RPBE//rev-vdW-DF2 gives the decomposition of surface-bound CH3C(O)CHC(O)CH2O to surface-bound CH3C(O)CHC(O)CHO and hydrogen adatom on Cu(111) an E_a from the adsorbed reactant of 0.90 eV.

TASK on r²SCAN geometries predicts that B-doped SiGe (F-43m, 3.7×10²⁰ cm⁻³, 1.56% of Ge sites substituted) (periodically doped ordered alloy, neutral impurities, r2SCAN cell parameters from before doping, excluding SOC) (remark: not checked against measurements) has a Fermi level penetration into the valence band (rigid bands of the pure host, same hole density) of 0.213 eV and a Fermi-level density of states N(E_F) for the same number of holes in rigid host bands of 2.7e+21 per eV per cm³.

optB88-vdW//rev-vdW-DF2 predicts that O atom transfer from adsorbed MoO2I2 to the Si-terminated Mo5Si3(110) surface, leaving MoOI2* (remark: the same calculation in rev-vdW-DF2 missed its lab check; it probably has a faster way to split) has an E_a from the adsorbed reactant of 0.38 eV and an energy of the activated complex relative to the reactant in the gas phase of -2.98 eV.

transition-state theory on RPBE with r²SCAN+rVV10's prefactor predicts that a lone aluminum adatom at an A step on Al(111) whose edge has germanium in every second site (remark: the same calculation in r2SCAN+rVV10 missed its lab check on barriers; the adatom is metastable, as it's lower once it enters or rearranges the surface; the added element's arrangement is assumed; the prefactor is assumed, and may be tenfold off; only a scale, as the barrier is under 3 kT) has a frequency per pathway of exchange descent at the step edge at 250 °C of 1.9e+11 s⁻¹ and a frequency per pathway of exchange descent at the step edge at 400 °C of 3.5e+11 s⁻¹.

HSE06 predicts that vacancy-assisted diffusion of substitutional silicon on aluminum sites in AlAs (path: the lowest for long-range travel, charge -2) (remark: not checked against measurements) has an activation barrier for hopping of 2.42 eV, a volume of migration, defined as +∂E_m/∂p of -3.1 Å³, a strain derivative of the migration barrier for biaxial strain in the (001) plane (tensile positive), minimum over orientations of -37 meV/%, a biaxial strain sensitivity of the activation energy for migration, (001) plane, tension positive, signed maximum over orientations of 120 meV/%, a min. dE_m/dε over orientations (uniaxial stress ∥ [110], tensile ε > 0) of -22 meV/% and a largest (most positive) strain coefficient of the migration energy among orientations, under uniaxial tension along [110] of 60 meV/%.

r2SCAN predicts that an O atom (bonded to 2 Ga and 1 Zn; 3.17 Å from the defect) at interstitial H (charge -1; as a hydroxyl; nearest metals Zn at 2.4 Å, Ga at 2.5 Å, Ga at 2.7 Å, Zn at 2.9 Å and Zn at 2.9 Å) in amorphous InGaZnO4 (remark: not checked against measurements; a learned potential made the glass; it may ionize in a larger cell; metals trap two of the electrons, and in HSE06 such forms are almost never as stable as charge +1; without the cell's charged background, about 0.2 eV higher per unit of positive charge; with the core hole its sign may differ) has an initial-state O 1s core-level binding energy shift relative to the O average in the defect-free film of -0.17 eV and an initial-state O 1s core-level shift (CLS) from the same atom's binding energy in the pristine structure of -0.21 eV.

scalar-relativistic ωB97M-V gives a free pair of neutral germanium and iodine atoms (lowest state found, referenced to the free atoms) (remark: not checked against measurements) an interatomic potential at 0.7 Å of 821.1 eV, an interatomic potential at 0.8 Å of 500.3 eV, an interatomic potential at 0.9 Å of 306.6 eV, an interatomic potential at 1 Å of 192.5 eV, an interatomic potential at 1.1 Å of 124.5 eV and an interatomic potential at 1.2 Å of 82.40 eV.

r²SCAN ΔSCF on r²SCAN+rVV10 geometries gives a surface Si atom (bonded to 6 Ni and Si, and to Mo of the adsorbate; 1.1 Å below the adsorbate-free surface's top heavy atom) beside intact adsorbed MoO2Cl2 on clean NiSi(010) surface (indexed in Pnma with b as the shortest axis) (at a coverage of 0.89/nm²) (remark: its lab check passed, but had no case like this; the thin slab distorts; the surface is metastable, as it has a lower form) a Si 2p3/2 BE (vs. E_F, one-point calibration to experiment) of 99.50 eV, a Si 2p3/2 relative binding energy (substrate line set to zero) of -0.06 eV, an initial-state Si 2p3/2 chemical shift referenced to the substrate signal of -0.08 eV and a ΔBE_final(Si 2p3/2) vs. substrate peak of 0.02 eV.

r²SCAN+rVV10 gives a free-standing (011) slab of polar orthorhombic (Pca21) HfO2 with 8 cation layers (polar axis along c, 1 H2O adsorbed on each surface per 37 Å² cell) (remark: not checked against measurements) an effective CN in cation plane 1, counted from the surface toward which the polarization points of 5.8, an effective CN in cation plane 2, counted from the surface toward which the polarization points of 6.9, an effective CN in cation plane 3, counted from the surface toward which the polarization points of 6.4, an effective CN in cation plane 4, counted from the surface toward which the polarization points of 6.5, an effective CN in cation plane 5, counted from the surface toward which the polarization points of 6.4 and an effective CN in cation plane 6, counted from the surface toward which the polarization points of 6.6.

harmonic transition-state theory on optB88-vdW//rev-vdW-DF2 predicts that RuCl(CO)* dissociation to RuCl* and CO* on the Al-terminated RuAl(100) surface at a precoverage of 5.6 C nm⁻² (periodic surface cell of 1.07 square nanometres) (remark: the same calculation in rev-vdW-DF2 missed its lab check on clean surfaces' barriers; the surface itself rearranges; the layer rearranges into a higher form than its reference, and a lower one may exist; the barrier may be too high, as the path starts above the reactants' lowest state; the barrier may be too low, as DFT didn't follow the whole path) has a log₁₀ of the forward rate constant k_f (s⁻¹) at 200 °C of -3.1, a log₁₀ of the forward rate constant k_f (s⁻¹) at 300 °C of -0.3, a log₁₀ of the forward rate constant k_f (s⁻¹) at 400 °C of 1.6 and a base-10 logarithm of the per-site reverse rate constant in s⁻¹ at 300 °C and unit coverages of 1.8.

CCSD(T)-corrected RPA+rSE//r²SCAN+rVV10 predicts that H2S adsorbate on β-phase Si3N4(0001) with 6.0 Si-H and 6.0 NH nm⁻² (intact molecule, surface coverage 0.67 nm^-2) (remark: not checked against measurements) has an adsorption energy E_ads (negative = exothermic) of -0.25 eV.

HSE06+rVV10 on r²SCAN+rVV10 geometries predicts that one Hf atom on free-standing pristine monolayer GaS (remark: not checked against measurements; a trap on the path costs more to leave; the highest hop lies on one face, not in the crossing) has a permeation barrier across the sheet, referenced to the landing site of 0.04 eV.

HSE06-D3(BJ)//r²SCAN+rVV10 predicts that the reaction SiHCl3(g) → SiHCl2* + Cl* (dissociative adsorption) at the two atoms of one dimer (bare Si and bare Si) on Si(001)-(2×1):H with one Sn atom in the nearest like top-layer position not directly bonded to the reaction site, which is itself not part of the H coverage (2.36 nm² simulation cell) (remark: not checked against measurements) has an adsorption energy before reaction (negative if bound) of -0.54 eV and an overall reaction energy, from the separated reactants to the product of -2.66 eV.

B3LYP-D4/C-PCM with no outer waters gives aqueous [PtCl4]²⁻ (square planar, singlet) a Pt-Cl distance of 2.361 Å.

r²SCAN-D4//ωB97X-D3(BJ) gives gaseous HfCl(NH3)⁺ (singlet, cation of: amminechlorohafnium) a singlet–triplet splitting ΔE_ST (triplet minus singlet, no ZPE) of 0.11 eV.

r²SCAN+rVV10 gives a 3-atom Ir cluster on Si(110), with one H on each top Si atom (lowest form found, including any reaction with the surface) (remark: it reacts with the surface, and a lower structure may well be missing) a shortest Ir-Ir bond length in the cluster of 2.87 Å, a d_min to surface H of 1.60 Å, a m_s of the cluster (Hirshfeld, net) of 0.3 μB and an E_adh (vs. isolated cluster at its as-adsorbed geometry, positive if bound) of 14.43 eV.